Simulation summary

We ran DFT-r2SCAN on AlZn2Au4 [I4/mmm] (+2.4% isotropic strain within the (001) plane) and found that its density of states within about 0.2 eV of the Fermi level is 0.287 states/eV per atom and its mean in-plane stress, positive in tension is 1.137 GPa. When Co3Pt5 [P4/mmm] is calculated with BEEF-vdW, the density of states within about 0.2 eV of the Fermi level is 1.006 states/eV per atom, the spin polarisation near the Fermi level is -60.84 % and the largest spin moment on one atom is 2.014 μB. When CuLaO3 [R-3c] (+1% strain applied along the [11-20] axis) is calculated with LAK, the density of states within about 0.2 eV of the Fermi level is 0.244 states/eV per atom. When CoCu2Al3 [P-3m1] is calculated with MVS, the density of states within about 0.2 eV of the Fermi level is 0.279 states/eV per atom. When Mn2MoS4Se2 [P3m1] is calculated with WC, the density of states within about 0.2 eV of the Fermi level is 0.419 states/eV per atom, the spin polarisation near the Fermi level is 72.40 % and the largest spin moment on one atom is 1.257 μB. When ordered Sc2Si0.5Ge0.5Se [P2/m] is calculated with DFT-r2SCAN, the density of states within about 0.2 eV of the Fermi level is 0.169 states/eV per atom. When PtTiSi [P6_3mc] is calculated with optPBE-vdW, the density of states within about 0.2 eV of the Fermi level is 0.351 states/eV per atom, the shear modulus (Hill average) is 64.67 GPa, the Young's modulus (Hill average) is 170.5 GPa, the energy relative to the Pnma structure is 69.05 meV/atom, the Poisson's ratio (Hill average) is 0.318 and the longitudinal speed of sound in a polycrystal is 5.036 km/s. We ran rev-vdW-DF2 on Hf2TaS2Se4 [P3m1] (-1.6% uniaxial strain along [0001]) and found that its density of states within about 0.2 eV of the Fermi level is 0.324 states/eV per atom, its energy relative to the unstrained cell is 0.940 meV/atom and its uniaxial stress, positive in tension is -0.761 GPa.